Calculated properties

r2SCAN with hybrid band edges gives amorphous Sr0.6Hf0.4O1.4 on GaN (remark: a learned potential made the glass; this method failed a lab check: barrier for electrons) a barrier height for electrons going from GaN to Sr0.6Hf0.4O1.4 of 1.727 eV.
r2SCAN+rVV10 with HSE06 band edges gives SnS(100) contacted by TaN(10-11) (P-6m2) (remark: this method failed a lab check: a barrier's change between two metals on one substrate) a φBn of -0.10 eV and a φBp of 1.33 eV.
r2SCAN with HSE06 band edges predicts that the Si(110)–ZrSi2 interface, with W segregated at the interface (remark: this method failed its lab check) has a φBn of 0.53 eV and a φBp of 0.59 eV.
r2SCAN with HSE06 band edges predicts that the Si(110)–Nb2AlC interface (remark: this method failed its lab check) has a φBn of 0.30 eV and a φBp of 0.82 eV.
r2SCAN+rVV10 with HSE06 band edges predicts that Rh(111) on YVO4(110) (zircon structure) has a φBn of 0.67 eV.
r2SCAN with HSE06 band edges gives ScGa2 on c-BN(110) (remark: this method failed its lab check) a φBn of 2.90 eV and a φBp of 2.89 eV.
r2SCAN+rVV10 with HSE06 band edges gives HfS2(0001) contacted by LaGa2(0001) (remark: this method failed a lab check: a barrier's change between two metals on one substrate) a φBn of 0.23 eV and a φBp of 1.61 eV.
r2SCAN+rVV10 with HSE06 band edges predicts that CaMoO4(112) contacted by TaSi2(10-10) (remark: this method failed a lab check: a barrier's change between two metals on one substrate) has a φBn of 0.42 eV and a φBp of 4.40 eV.